Simulation summary

WN (space group P63mc) (+1% biaxial strain in the (0001) plane) was studied in r2SCAN meta-GGA, where its perpendicular strain ε_⊥ along the (0001) normal equals -0.712 %.

Within PBE+D3(BJ), W3MoS7Se (space group P3m1) (+1% biaxial strain in the (0001) plane) is found to have a perpendicular strain ε_⊥ along the (0001) normal of -0.333 %.

Within DFT (PBEsol), rhombohedral CdTiO3 (biaxial ε_∥ = +1%, (0001) plane) is found to have a perpendicular strain ε_⊥ along the (0001) normal of -1.011 %.

rhombohedral LiLa2FeO6 (space group #148) (biaxial ε_∥ = -2.4%, (0001) plane) was studied in r2SCAN meta-GGA, where its perpendicular strain ε_⊥ along the (0001) normal equals 1.593 %.

rhombohedral MoCo (space group #166) (biaxial ε_∥ = +1.5%, (0001) plane) was studied in DFT (PBE), where its perpendicular strain ε_⊥ along the (0001) normal equals -0.807 %.

trigonal ScSnGeSbSe5 (space group #156) (biaxial ε_∥ = -1%, (0001) plane) was studied in rVV10, where its perpendicular strain ε_⊥ along the (0001) normal equals 0.837 %.

CdCl2-type NiCl2 (space group R-3m) (-1% biaxial strain in the (0001) plane) was studied in PBE+D3(BJ), where its perpendicular strain ε_⊥ along the (0001) normal equals 0.660 %.

Within r2SCAN+D3(BJ), hexagonal WReS2Se2 (space group #187) (biaxial ε_∥ = +2.25%, (0001) plane) is found to have a perpendicular strain ε_⊥ along the (0001) normal of -2.021 %.

Within DFT-LDA, rhombohedral Nb3V3Sn2 (space group #155) (biaxial ε_∥ = +0.8%, (0001) plane) is found to have a perpendicular strain ε_⊥ along the (0001) normal of -0.955 %.

rhombohedral Ga5AlN6 (space group #146) (biaxial ε_∥ = -1.6%, (0001) plane) was studied in r2SCAN meta-GGA, where its perpendicular strain ε_⊥ along the (0001) normal equals 0.773 %.

Within DFT (PBEsol), 4H-ZnS (biaxial ε_∥ = -2.25%, (0001) plane) is found to have a perpendicular strain ε_⊥ along the (0001) normal of 1.469 %.

ferroelectric LiTaO3 (space group #161) (biaxial ε_∥ = +2.4%, (0001) plane) was studied in DFT (PBE), where its perpendicular strain ε_⊥ along the (0001) normal equals -1.308 %.